Calculated properties

r2SCAN meta-GGA run on amorphous InGaO_x (In/Ga = 1/5), H atom (of a hydroxyl; nearest O at 0.970 and 2.09 Å; its O has Ga at 1.96 Å (which has 5 O), Ga at 2.20 Å (6 O), In at 2.34 Å (4 O)) at interstitial H (charge -1; as a hydroxyl; nearest metals Ga at 2.3 Å, Ga at 2.7 Å, Ga at 2.7 Å, Ga at 2.7 Å and In at 2.8 Å) (remark: such values missed their lab check, which had only other elements; a learned potential made the glass; metals trap two of the electrons, and in HSE06 such forms are almost never as stable as charge +1; includes a lasting rearrangement of the glass) finished: ²H C_Q = 0.282 MHz, quadrupole asymmetry parameter η = 0.07